First-principles data

With r2SCAN, we obtain for cleavage through a sheet of B on N sites in the (100) plane of TiN (space group Fm-3m) (2.79 B per nm² or 1 per 4 primitive cells of the plane, neutral cell, cut between atomic planes 2.12 Å apart, with Ti and N outermost on both sides, with B on the relaxed surface after cleaving) a B Bader charge of -1.64 e, a nearest B–Ti separation of 2.166 Å and a z(B) − z(topmost host atom) of 0.16 Å.
With r2SCAN, we obtain for silicon incorporated on the boron sublattice adjacent to a vacant boron site (Si_B–Va_B) in h-boron nitride (space group P6₃/mmc) (at the measured lattice, charge -2, atom: B with 4 N at 1.54 to 1.63 Å, 2.9 Å from the defect) a net Bader charge on B in the ground state of 2.24 e and a change in B Bader charge relative to the perfect crystal of 0.02 e.
Calculations on B interstitial in a-W₆₄B₂₀N₁₆ (relaxed from the largest voids, mean over sites) with r2SCAN (remark: a learned potential made the glass) yield an atoms-in-molecules (AIM) charge on B at the saddle of the easiest diffusion jump of 0.01 e, a VB(B) at the TS of the lowest-Ea hop of 7.1 Å³, a B magmom at the transition state of the easiest hop of 0 μB and a shortest interatomic distance to B at the saddle point of the minimum-barrier jump of 1.65 Å.
Calculations on a B atom (bonded to 3 Cl, and to N of the surface) of intact adsorbed BCl3 on AlN(10-10), with one NH2 on each top Al and one H on each top N (coverage 1.08 per nm²) with r2SCAN on r2SCAN+rVV10 geometries yield a B Bader charge (ground state) of 2.09 e, a B Bader charge (core-hole state, incl. hole charge) of 0.73 e and a Bader electron gain ΔN of the adsorbate in response to core ionization (overestimates the transferred charge) of 0.59.